Simulation summary

Compound	Symmetry	System	Functional	Remark	Result
cubic VK₂Br₆ (111) surface	Fm-3m	11.7 Å thick layer	PET-OMat-S (machine-learned potential)	-	surface energy per unit area 0.03 J m-2
Ba3ZrFe2O9	P-3m1	K substituting for Ba (site 2 of 2), 1 in 9	r²SCANh	-	total spin moment per cell 23 μB
CsPo	P63/mmc	(11-20) surface, 6.2 Å film	PBEsol	doubtful	WF 1.93 eV
orthorhombic SnCa₂O₄	Pbam	substitutional boron impurity at the tin site, 1 in every 4 substituted	HSE06	doubtful: it includes the strain energy of another functional's geometry	substitution energy 1.40 eV